DFT results

DFT-LDA run on MnCaO2 (space group P4/mmm), cell parameters taken from CaFeO2 finished: density of states within about 0.2 eV of the Fermi energy = 0.356 states/eV per atom, average Fermi velocity = 2.523 10⁵ m/s, spin polarisation near the Fermi level = -59.86 %, maximum atom-resolved spin moment = 2.991 μ_B
r²SCAN+rVV10 run on PtSnS3Te (space group P3m1), -0.8% uniaxial strain parallel to [11-20] finished: atomic volume = 22.9 Å³/atom